DFT results

1. ordered Ga₀.₂₅Al₀.₇₅P₀.₇₅Sb₀.₂₅ (space group No. 8), under 4 GPa: LDA calculated minimum direct band gap 0.392 eV